First-principles data

According to PET-MAD-S 1.6+D3(BJ) (machine-learned potential), tetragonal FrCdP (P4/nmm) has a heat of formation of -0.4 eV/atom.
According to r2SCANh, the point defect Pb_Zn in wurtzite-stannite Cu2ZnSiS4 (1 out of 4) has a calculated widest band gap in the vicinity of the Fermi level of 2.478 eV and a calculated energy gap between occupied and unoccupied states of 2.478 eV. When undoped Cu2ZnSiS4 (orthorhombic, wurtzite-derived, Pmn21) is measured, the band gap is 2.94 eV.
According to LDA, trigonal Ca6Sb5P (P31m) has a calculated bandgap energy of 0.0 eV.
According to r2SCAN, a triclinic Ni2SeTe2(010) slab (P-1) (slab thickness = 10.6 Å) has a workfunction of 5.0 eV.
According to PET-OMat-S+D3(BJ) (machine-learned potential), tetragonal HgZn4STe4 (I-4) has a volume of 27 A^3/atom.
At the PBEsol level, the point defect In_Mg in cubic MgLaCuGa (F-43m) (1 out of 8) shows a D(E) averaged from about 0.4 eV below to about 0.4 eV above EF of 0.440 states/eV per atom.
According to PBEsol, the point defect As_Ge in cubic Ti4Co7Ge6 (Im-3m) (1 out of 12) has a substitutional energy of -0.1 eV.
At the PBEsol level, the (100) surface of CaTiN2 (Pmmn) (3.6 Å film) shows an EA of 1.6 eV.
According to r2SCAN, the point defect Zn_Cd (next to 4 Te) in trigonal PbCd2STe2 (P3m1) (1 out of 8) has a substitutional energy of 0.1 eV.
At the SOGGA level, the point defect Sc_i× in monoclinic Sc3Cu6Ga5 (C2/m) (28-atom supercell) shows a D(E) averaged from about 0.4 eV below to about 0.4 eV above EF of 0.460 states/eV per atom.
According to r2SCAN, orthorhombic Pt2SeSO8 (Amm2) has a mixing energy relative to PtSeO4 and PtSO4 in the Cmcm structure of 2.038 meV/atom.
According to LDA, a two-dimensional structure of monoclinic In5GaTeSe5 (Cm) (2 monolayers) (remark: doubtful) has an EA of 4.7 eV.
According to r2SCAN, a K-for-Rb substitution in orthorhombic H<sub>3</sub>O<sub>2</sub>Rb (#36) (1 in 6) has a calculated widest band gap in the vicinity of the Fermi level of 5.109 eV and a calculated energy gap between occupied and unoccupied states of 5.109 eV.
At the r2SCAN level, a monoclinic NiAuZn3(010) slab (P21/m) (slab thickness = 5.5 Å) (remark: doubtful) shows a D(E) averaged from about 0.2 eV below to about 0.2 eV above EF of 0.341 states/eV per atom.
According to r2SCAN, a tetragonal Ir3Pt(100) slab (I4/mmm) (slab thickness = 3.8 Å) has a surface formation energy of 2.8 J/m^2.
According to TASK, the (110) surface of Ta3Ru (Fm-3m) (4.5 Å film) has a workfunction of 4.0 eV.
At the PBEsol level, Cl substituting for S (next to 4 Ba and 2 La) in Ba5La3S8 (R-3m) (1 in 16) shows a substitutional energy of 0.5 eV.
According to HISS, a monoclinic In4AlP2Sb3(010) slab (Cm) (slab thickness = 4.4 Å) has a calculated bandgap energy of 2.2 eV.
At the BEEF-vdW level, the point defect Cl_O in cubic Ba2HfFeO6 (Fm-3m) (1 out of 18) (remark: doubtful: it includes the strain energy of another functional's geometry) shows a substitutional energy of 0.9 eV.
At the r2SCAN+rVV10 level, the point defect Bi_Te (3-fold site) in monoclinic Sn2Ge2Se3Te (Pm) (1 out of 4) shows a lattice parameter a of 9.211 Å, a cell length b of 4.037 Å, a unit cell dimension c of 11.41 Å, a ⟨dNN⟩ (dopant site, 3-fold coordination) of 2.814 Å and a relative change in mean atomic volume of -0.675 %.
At the r2SCAN+SOC level, a rhombohedral CaLa2P(11-20) slab (R-3m) (slab thickness = 8.0 Å) shows a D(E) averaged from about 0.2 eV below to about 0.2 eV above EF of 1.179 states/eV per atom.
According to r2SCAN+SOC, orthorhombic PtAu (Cmmm) has a D(E) averaged from about 0.2 eV below to about 0.2 eV above EF of 0.539 states/eV per atom and an average electron speed at the Fermi level of 6.650 10⁵ m/s.
At the PBEsol level, the (100) surface of FeTi2Si2 (P4/mbm) (12.0 Å film) shows a magnetization M of 0.1 μ_B/atom.
At the GW (G0W0@PBEsol) level, InGa4P2As3 (I-4m2) shows a calculated widest band gap in the vicinity of the Fermi level of 1.250 eV and a calculated energy gap between occupied and unoccupied states of 1.250 eV.
At the LDA level, monoclinic CaRhFeAsP (C2) (remark: doubtful: it includes the strain energy of another functional's geometry) shows a mixing energy relative to CaRhFeP2 and CaRhFeAs2 in the I-4m2 structure of -3.917 meV/atom.
At the r2SCAN+SOC level, the point defect V_Au× (next to 1 Au, 1 Cu and 6 Sn) in trigonal AuCuInSn3 (P3m1) (36-atom cell, μi = μi(pure element)) (remark: doubtful: it includes the strain energy of another functional's geometry) shows a formation enthalpy of 0.6 eV.
According to HSE06, YScO3 (Pnma) has a calculated widest band gap in the vicinity of the Fermi level of 6.370 eV and a calculated energy gap between occupied and unoccupied states of 6.370 eV. Experimentally, YScO3 (amorphous) has a band gap of 6.0 eV (film).
At the TM level, Zr3Ti5N8 (F222) shows a D(E) averaged from about 0.4 eV below to about 0.4 eV above EF of 0.426 states/eV per atom.
At the HSE06 level, trigonal AlInGa2O6 (P31) shows a calculated bandgap energy of 4.1 eV.
At the SCAN+rVV10 level, a tetragonal HfTaSi(100) slab (P4/nmm) (slab thickness = 11.3 Å) shows a surface formation energy of 2.8 J/m^2.
At the HSE06 level, monoclinic Zr2TiPdNi3As4 (Pm) shows a calculated energy gap between occupied and unoccupied states of 0.000 eV.
According to HSE06, a neutral Al vacancy in Ni2ZnAl2 (P-3m1) (30-atom cell, from the pure elements) (remark: doubtful: it includes the strain energy of another functional's geometry) has a formation enthalpy of 3.2 eV.